Simulation summary

[DFT (r2SCAN)] pyrargyrite silver orthothioantimonite [R3c] (remark: signs depend on the cell's orientation): nonlinear optical coefficient d33 = -50.8 pm/V, nonlinear optical coefficient d22 = -6.12 pm/V, nonlinear optical coefficient d31 = 5.50 pm/V
[HSE06 with spin–orbit coupling] ZrSnO4 [I41/a], holes: maximum PF/τ at 300 K = 20 ×10¹⁰ W/(m K² s), maximum PF/τ at 600 K = 40 ×10¹⁰ W/(m K² s), maximum PF/τ at 900 K = 47 ×10¹⁰ W/(m K² s)
[r²SCAN with spin–orbit coupling] Li2Nb4O11 [C2/c], holes: maximum PF/τ at 300 K = 11 ×10¹⁰ W/(m K² s), maximum PF/τ at 600 K = 21 ×10¹⁰ W/(m K² s), maximum PF/τ at 900 K = 24 ×10¹⁰ W/(m K² s)
[DFT (r2SCAN)] Cs2CdSe2O6 [R-3m]: heat capacity per unit mass at constant volume and 298 K = 0.356 J g⁻¹ K⁻¹